Compound	Space group	Case	Functional	Remark	Result
Mg3CdZn2Se6	P3m1	+2.25% shear strain between [1-100] and [0001]	MACE-MPA-0 (machine-learned potential)	-	energy relative to the unstrained structure 0.634 meV per atom; τ 0.339 GPa
Mn-Fe-Ni compound MnFeNi2	Pmmm	-2.4% biaxial strain parallel to (001)	MEAM (force field)	-	energy relative to the unstrained structure 12.84 meV per atom; mean in-plane stress σ_∥ (positive = tensile) -7.487 GPa
Mg2SnS4	Pnma	+2.4% uniaxial strain along [010]	MACE-MPA-0 (machine-learned potential)	-	energy relative to the unstrained structure 2.493 meV per atom; uniaxial stress (tension positive) 1.477 GPa
Mn3SnC	Pm-3m	+2.4% biaxial strain in the (111) plane, other dimensions held	MACE-MPA-0 (machine-learned potential)	-	energy relative to the unstrained structure 9.647 meV per atom; mean in-plane stress σ_∥ (positive = tensile) 4.984 GPa
olivine MnLiAsO4	-	-0.5% uniaxial deformation along [001]	PET-OMat-S (machine-learned potential)	not the ground state	energy relative to the unstrained structure 0.136 meV per atom; uniaxial stress (tension positive) -0.696 GPa
AlGa2BAs4	P3m1	-4.5% uniaxial deformation along [1-100]	DFT (PBEsol)	-	energy relative to the unstrained structure 15.84 meV per atom; uniaxial stress (tension positive) -5.596 GPa
indium gallium aluminum phosphide In2GaAlP4	Cm	(001) plane strained biaxially by -3%, remaining dimensions unchanged	DFT (PBEsol)	-	energy relative to the unstrained structure 23.98 meV per atom; mean in-plane stress σ_∥ (positive = tensile) -6.010 GPa
Cd2SeTe	R3m	-1% biaxial strain parallel to (0001)	bond-order (force field)	-	energy relative to the unstrained structure 1.129 meV per atom; mean in-plane stress σ_∥ (positive = tensile) -0.686 GPa
aluminum tantalum oxide AlTaO4	Cmmm	-1% biaxial strain parallel to (100)	PET-OMAD-S (machine-learned potential)	-	energy relative to the unstrained structure 3.939 meV per atom; mean in-plane stress σ_∥ (positive = tensile) -6.249 GPa
Fe-Co compound Fe5Co2	Fmmm	-1.2% biaxial strain parallel to (001)	PET-OMat-S (machine-learned potential)	-	energy relative to the unstrained structure 3.287 meV per atom; mean in-plane stress σ_∥ (positive = tensile) -3.928 GPa
gallium nitride GaN	-	+1% biaxial strain parallel to (0001)	PET-MAD-S 1.6 (machine-learned potential)	-	energy relative to the unstrained structure 2.892 meV per atom; mean in-plane stress σ_∥ (positive = tensile) 4.074 GPa
palladium platinum cobalt oxide PdPtCo2O4	C2/m	-3% biaxial strain parallel to (100)	PET-OMAD-S (machine-learned potential)	-	energy relative to the unstrained structure 24.01 meV per atom; mean in-plane stress σ_∥ (positive = tensile) -13.64 GPa
W2Se3Te	-	ultrathin sheet, +1% in-plane biaxial strain	DFT (PBE)	-	energy relative to the unstrained structure 2.408 meV per atom; mean normal membrane stress (tension positive) 1.262 N/m
barium strontium titanium oxide Ba2SrTi3O9	Cmmm	+1% biaxial strain parallel to (001)	rigid-ion Morse (force field)	-	energy relative to the unstrained structure 1.674 meV per atom; mean in-plane stress σ_∥ (positive = tensile) 2.113 GPa
β-Ge3N4	-	+3% biaxial strain parallel to (0001)	DFT (PBEsol)	-	energy relative to the unstrained structure 27.40 meV per atom; mean in-plane stress σ_∥ (positive = tensile) 11.37 GPa
sodium lithium manganese oxide NaLiMn3O6	C2	+3% uniaxial deformation along [100], cell otherwise fixed	CHGNet 0.3.0 (machine-learned potential)	-	energy relative to the unstrained structure 4.417 meV per atom; uniaxial stress (tension positive) 4.120 GPa
Au-Ag-In compound AuAg3In4	P3m1	+1.6% uniaxial deformation along [0001]	CHGNet 0.3.0 (machine-learned potential)	-	energy relative to the unstrained structure 0.247 meV per atom; uniaxial stress (tension positive) 0.222 GPa
titanium tantalum carbide TiTaC2	C2/m	+0.75% uniaxial deformation along [001]	PET-OMAD-S (machine-learned potential)	-	energy relative to the unstrained structure 0.622 meV per atom; uniaxial stress (tension positive) 2.657 GPa
Bi2O2Se	I4/mmm	-2.4% uniaxial strain along [001]	PBEsol+D3(BJ)	-	energy relative to the unstrained structure 3.858 meV per atom; uniaxial stress (tension positive) -2.866 GPa
lead cadmium mercury selenide PbCd6HgSe8	Pm	+1.5% biaxial strain parallel to (001)	DFT-LDA	-	energy relative to the unstrained structure 2.577 meV per atom; mean in-plane stress σ_∥ (positive = tensile) 0.947 GPa
cubic Laves phase Ir2La	-	+1.2% uniaxial deformation along [110]	DFT (PBEsol)	-	energy relative to the unstrained structure 1.686 meV per atom; uniaxial stress (tension positive) 2.402 GPa
BaSrTi2O6	P4/mmm	+1% uniaxial strain along [001], other dimensions held	r²SCAN+D3(BJ)	-	energy relative to the unstrained structure 1.258 meV per atom; uniaxial stress (tension positive) 3.233 GPa
hafnium zirconium titanium oxide Hf2ZrTiO8	Pm	-3.6% uniaxial deformation along [001]	PET-OMAD-S+D3(BJ) (machine-learned potential)	-	energy relative to the unstrained structure 4.782 meV per atom; uniaxial stress (tension positive) -3.476 GPa
Cd5S3Se2	R3m	(0001) plane strained biaxially by +2%, remaining dimensions unchanged	PET-OMAD-S+D3(BJ) (machine-learned potential)	-	energy relative to the unstrained structure 8.318 meV per atom; mean in-plane stress σ_∥ (positive = tensile) 2.519 GPa